Computed values

r2SCAN predicts that PdBaO2 [Cmcm, no. 63] has a K0 of 78 GPa. r2SCAN gives MgAs [Pbca] a K0 of 54 GPa. r2SCAN gives PaCN [C2/m] a K0 of 176 GPa. r2SCAN+rVV10 predicts that BaB2O4 [R-3] has a K0 of 48 GPa. When BaB2O4 (β, R3) is measured, the bulk modulus is 60.6 GPa. r2SCAN+rVV10 gives YSiTe3 [P2_1/c, no. 14] a K0 of 40 GPa. r2SCAN+rVV10 gives NiRaC2 [P4/nmm, no. 129] a K0 of 61 GPa. r2SCAN gives Sn4Zr3HfO12 [P1, no. 1] a K0 of 63 GPa. r2SCAN predicts that Zr8O2N [P-3m1, no. 164] has a K0 of 128 GPa.